We ran r2SCAN meta-GGA on ordered Cd0.75Zn0.25S in P-43m and found that its ΔEf is -0.84 eV per atom. When InSn3Y2 in Amm2 is calculated with r2SCAN meta-GGA, the ΔEf is -0.61 eV per atom.